{"compound": "Au1 C1 Ge1 Mo2", "space_group": "P3m1, #156", "method": "DFT (PBE)", "density [g cm⁻³]": 10.73, "decomposition energy ΔEd (compound minus competing phases) [meV atom⁻¹]": 129, "crystal binding energy relative to isolated atoms [eV atom⁻¹]": 5.43, "N(EF) [per eV per atom]": 0.59}
{"compound": "strontium silver hydride SrAgH3", "space_group": "Pm-3m, #221", "method": "DFT (r2SCAN)", "density [g cm⁻³]": 5.27, "decomposition energy ΔEd (compound minus competing phases) [meV atom⁻¹]": 111, "crystal binding energy relative to isolated atoms [eV atom⁻¹]": 2.62, "N(EF) [per eV per atom]": 0.04}
{"compound": "actinium hydride AcH3", "space_group": "P6_3/m, #176", "method": "DFT (r2SCAN)", "density [g cm⁻³]": 5.26, "decomposition energy ΔEd (compound minus competing phases) [meV atom⁻¹]": 111, "crystal binding energy relative to isolated atoms [eV atom⁻¹]": 3.20}
{"compound": "Cd4PdS4", "space_group": "P-43m", "method": "DFT (r2SCAN)", "density [g cm⁻³]": 5.29, "decomposition energy ΔEd (compound minus competing phases) [meV atom⁻¹]": 209, "crystal binding energy relative to isolated atoms [eV atom⁻¹]": 2.77, "N(EF) [per eV per atom]": 0.13}
{"compound": "yttrium chloride YCl3", "space_group": "P6_3/m, #176", "experiment": "YCl3 (C2/m): cohesive energy = 4.64 eV per atom (heats of formation); YCl3 (monoclinic, C2/m): density = 2.61 g/cm³ (298 K, X-ray density)", "method": "r2SCAN+rVV10", "density [g cm⁻³]": 3.45, "crystal binding energy relative to isolated atoms [eV atom⁻¹]": 4.77}
{"compound": "Ni1 Po2", "space_group": "P-3m1, #164", "method": "r2SCAN+rVV10", "density [g cm⁻³]": 10.46, "decomposition energy ΔEd (compound minus competing phases) [meV atom⁻¹]": -48, "crystal binding energy relative to isolated atoms [eV atom⁻¹]": 3.36, "N(EF) [per eV per atom]": 0.56}
{"compound": "CuSi2P3", "space_group": "Cmc21", "method": "r2SCAN+rVV10", "density [g cm⁻³]": 3.32, "decomposition energy ΔEd (compound minus competing phases) [meV atom⁻¹]": 9, "crystal binding energy relative to isolated atoms [eV atom⁻¹]": 4.33}
{"compound": "Cd5 H2 O6", "space_group": "P-3m1, #164", "method": "r2SCAN+D4", "density [g cm⁻³]": 7.14, "decomposition energy ΔEd (compound minus competing phases) [meV atom⁻¹]": 19}